formula; space group; system; functional; result
V2CTe; P63/mmc; -; PBEsol+DMFT; "largest long-lived d-shell local moment in the paramagnetic state 0.317 Bohr magnetons; largest instantaneous d-electron local moment 1.856 Bohr magnetons; quasi-particle mass in units of the bare band mass 1.358"
Mg5NiIn; P4/mmm; (001) in-plane biaxial strain of -1.5%; PBEsol+DMFT; "largest long-lived d-shell local moment in the paramagnetic state 0.000 Bohr magnetons; largest instantaneous d-electron local moment 0.768 Bohr magnetons; quasi-particle mass in units of the bare band mass 1.023"
Ba2Nb5O9; P4/mmm; -; PBEsol+DMFT; "largest long-lived d-shell local moment in the paramagnetic state 0.148 Bohr magnetons; largest instantaneous d-electron local moment 1.551 Bohr magnetons; quasi-particle mass in units of the bare band mass 1.160"
Ti4Pd2Si3Ge; Amm2; -; PBEsol+DMFT; "largest long-lived d-shell local moment in the paramagnetic state 0.151 Bohr magnetons; largest instantaneous d-electron local moment 1.650 Bohr magnetons; quasi-particle mass in units of the bare band mass 1.194"
CrPd3; I4/mmm; (001) in-plane biaxial strain of -1.6%; PBEsol+DMFT; "largest long-lived d-shell local moment in the paramagnetic state 4.026 Bohr magnetons; largest instantaneous d-electron local moment 4.167 Bohr magnetons"
PrNiO2; P4/mmm; -; PBEsol+DMFT; "largest long-lived d-shell local moment in the paramagnetic state 0.724 Bohr magnetons; largest instantaneous d-electron local moment 1.077 Bohr magnetons; quasi-particle mass in units of the bare band mass 8.688"
Y4PdPtAl2; Pmm2; -; PBEsol+DMFT; "largest long-lived d-shell local moment in the paramagnetic state 0.008 Bohr magnetons; largest instantaneous d-electron local moment 0.746 Bohr magnetons; quasi-particle mass in units of the bare band mass 1.001"
Nb8Re; I4/mmm; at 16 GPa; PBEsol+DMFT; "largest long-lived d-shell local moment in the paramagnetic state 0.100 Bohr magnetons; largest instantaneous d-electron local moment 1.725 Bohr magnetons; quasi-particle mass in units of the bare band mass 1.092"
CaCo2Ge2; I4/mmm; cell parameters taken from CaCo2Sn2; PBEsol+DMFT; "largest long-lived d-shell local moment in the paramagnetic state 0.343 Bohr magnetons; largest instantaneous d-electron local moment 1.437 Bohr magnetons"
Ru2Pt; P-3m1; at 20 GPa; PBEsol+DMFT; "largest long-lived d-shell local moment in the paramagnetic state 0.989 Bohr magnetons; largest instantaneous d-electron local moment 1.806 Bohr magnetons"
MoSnTe4; Cmc21; -; PBEsol+DMFT; "largest long-lived d-shell local moment in the paramagnetic state 0.834 Bohr magnetons; largest instantaneous d-electron local moment 1.911 Bohr magnetons"
Hf3NbN; Pm-3m; -; PBEsol+DMFT; "largest long-lived d-shell local moment in the paramagnetic state 0.135 Bohr magnetons; largest instantaneous d-electron local moment 1.760 Bohr magnetons; quasi-particle mass in units of the bare band mass 1.052"
CoAg2Cu2; I4/mmm; +2% biaxial strain in the (001) plane; PBEsol+DMFT; "largest long-lived d-shell local moment in the paramagnetic state 1.364 Bohr magnetons; largest instantaneous d-electron local moment 1.734 Bohr magnetons; quasi-particle mass in units of the bare band mass 4.842"
rhombohedral LaNiO3; -; uniaxial [1-100] strain of +2.4%, laterally clamped; PBEsol+DMFT; "largest long-lived d-shell local moment in the paramagnetic state 0.574 Bohr magnetons; largest instantaneous d-electron local moment 1.359 Bohr magnetons; quasi-particle mass in units of the bare band mass 2.728"
MnAg3; P4/mmm; applied [110]–[001] shear of +1.2%; PBEsol+DMFT; "largest long-lived d-shell local moment in the paramagnetic state 3.850 Bohr magnetons; largest instantaneous d-electron local moment 3.908 Bohr magnetons"
CrCo2Ge; P4/mmm; +1.6% biaxial strain in the (110) plane; PBEsol+DMFT; "largest long-lived d-shell local moment in the paramagnetic state 2.959 Bohr magnetons; largest instantaneous d-electron local moment 3.330 Bohr magnetons"
Cu2ZnTiS2Se2; Fmm2; -; PBEsol+DMFT; "largest long-lived d-shell local moment in the paramagnetic state 0.037 Bohr magnetons; largest instantaneous d-electron local moment 1.484 Bohr magnetons"
Zr6CrSb2; P-62m; -; PBEsol+DMFT; "largest long-lived d-shell local moment in the paramagnetic state 0.492 Bohr magnetons; largest instantaneous d-electron local moment 2.092 Bohr magnetons; quasi-particle mass in units of the bare band mass 1.086"
FeAu5Ag2; I4/mmm; -; PBEsol+DMFT; "largest long-lived d-shell local moment in the paramagnetic state 2.753 Bohr magnetons; largest instantaneous d-electron local moment 2.843 Bohr magnetons"
Co2PdPtMn8; C2/m; -; PBEsol+DMFT; "largest long-lived d-shell local moment in the paramagnetic state 1.892 Bohr magnetons; largest instantaneous d-electron local moment 2.710 Bohr magnetons; quasi-particle mass in units of the bare band mass 3.774"
NaTiS2; P-3m1; -; PBEsol+DMFT; "largest long-lived d-shell local moment in the paramagnetic state 0.371 Bohr magnetons; largest instantaneous d-electron local moment 1.537 Bohr magnetons; quasi-particle mass in units of the bare band mass 1.410"
HfCoSi; Pnma; applied [001]–[100] shear of +1.8%; PBEsol+DMFT; "largest long-lived d-shell local moment in the paramagnetic state 0.167 Bohr magnetons; largest instantaneous d-electron local moment 1.404 Bohr magnetons; quasi-particle mass in units of the bare band mass 1.210"
LuNiGa5; P4/mmm; -; PBEsol+DMFT; "largest long-lived d-shell local moment in the paramagnetic state 0.022 Bohr magnetons; largest instantaneous d-electron local moment 0.984 Bohr magnetons; quasi-particle mass in units of the bare band mass 1.047"
Ti2FePtCo2Al2; P-4m2; -; PBEsol+DMFT; "largest long-lived d-shell local moment in the paramagnetic state 0.545 Bohr magnetons; largest instantaneous d-electron local moment 1.674 Bohr magnetons; quasi-particle mass in units of the bare band mass 1.716"